DFT results

| Compound | Symmetry | Theory | Mass density [g/cm^3] | Formation energy with respect to competing phases [meV atom⁻¹] | Cohesive energy per atom [eV per atom] | Density of states at the Fermi energy [per eV per atom] |
|---|---|---|---|---|---|---|
| Zr2MoB2 | P4/mbm | r2SCAN | 7.25 | 70 | 6.49 | 0.52 |